DFT results

When neutral antisite gold on the hafnium sublattice in Au8 Hf2 Zn1 [C2/m] (calculated in a cell of 33 atoms) is calculated with hybrid DFT (HSE06), the D(E) averaged from about 0.4 eV below to about 0.4 eV above E_F is 0.255 states/eV per atom.